crystal, symmetry, case, theory, remark, weakest principal component of the chromium-53 hyperfine interaction [MHz], ⁵³Cr A-tensor principal component of second-largest magnitude [MHz], ⁵³Cr principal hyperfine coupling constant (largest in magnitude) [MHz], core contribution to the hyperfine constant A_iso(⁵³Cr) [MHz]
boron nitride, F-43m, "Cr dopant on a B site, charge +1, spin 1, about Td symmetry, nucleus: Cr with 4 N at 1.77 Å, part of the defect and with the most spin", HSE06, "transition-metal guests' couplings missed their lab check; the orbital term is left out, and may be large", 14.0, 14.0, 14.0, 53.8